Compound & Symmetry & System & Functional & Remark & Result & lab value \\
\hline
Al$_{3}$SnSr$_{2}$ & R-3m & Na atom occupying a Sr lattice site, on 1 of 8 sublattice sites & r²SCAN & - & substitution energy 1.0 eV & - \\
1T-palladium diselenide & - & neutral Pd-on-Se antisite, 27 atoms per supercell & r2SCAN+rVV10 & - & mean outward shift of the defect site's first shell of neighbours -0.035 Å; largest shift of a host atom 0.165 Å & - \\
AgGa$_{6}$Sn & P4/mmm & - & r²SCAN & - & lattice constant a 4.342 Å; lattice constant c 8.084 Å & - \\
CoRhTi$_{4}$ & P4/mmm & (1 1 0) slab, slab thickness = 8.5 Å & r2SCAN+rVV10 & doubtful: it includes the strain energy of another functional's geometry & surface energy 2.4 J/m2 & - \\
L12 GeNi$_{3}$ & - & - & PBEsol & - & Poisson's ratio (Hill average) 0.303; longitudinal speed of sound in a polycrystal 6.080 km/s; transverse speed of sound in a polycrystal 3.231 km/s; elastic Debye temperature 483.9 K & - \\
ClSSc & Pmmn & 2D sheet, 2-layer stack & HSE06+D3 & - & mean distance to the nearest neighbour 2.522 Å; height between the outermost atoms 13.19 Å; mean spacing of the layers 7.675 Å & - \\
chalcopyrite magnesium germanium phosphide & - & - & HSE12 & - & calculated widest gap near the Fermi level 2.335 eV; calculated gap between filled and empty levels 2.335 eV & MgGeP2 (sphalerite, F-43m): band gap 2.0 eV \\
La2YNi & Pnma & (001) surface, 9.4 Å film & HSE06 & doubtful: it includes the strain energy of another functional's geometry & surface energy 0.9 J/m2 & - \\
InPd$_{2}$Pu$_{2}$ & P4/mbm & (1 0 0) slab, slab thickness = 3.7 Å & PBEsol+SOC & not the ground state & work function 3.1 eV & - \\
HfPtSe$_{6}$Zr & P3m1 & P atom occupying a Se lattice site (site 6 of 6), on 1 of 24 sublattice sites & rVV10 & - & substitution energy 0.7 eV & - \\
WMoSSe2Te & P3m1 & neutral S-on-W antisite (next to 6 Se), 48-atom cell, from the pure elements & rVV10 & - & formation energy 4.6 eV & - \\
CaLa$_{27}$Zr$_{4}$ & Pm-3m & - & r²SCAN & - & lattice constant a 10.33 Å & - \\
Al$_{8}$Mo$_{3}$ & C2/m & Sb atom occupying a Mo lattice site (11-fold site), on 1 of 9 sublattice sites & r²SCAN & - & substitution energy 3.6 eV & - \\
CuMoZr$_{2}$ & Fm-3m & - & r²SCAN & - & lattice constant a 6.596 Å & - \\
3R-indium monoselenide & - & Ir atom occupying an In lattice site (site 2 of 2), on 1 of 14 sublattice sites & PBEsol+SOC & - & net spin moment of the cell 1.95 μB; largest spin moment on one atom 0.898 μB; largest orbital moment on one atom, in size 0.369 μB & - \\
MgZr & - & slab model of the (001) surface, thickness ≈ 10 Å, indexed as {100} in the underlying cubic cell, Ag substituted for the outermost Mg & r²SCAN & - & work function 3.5 eV & - \\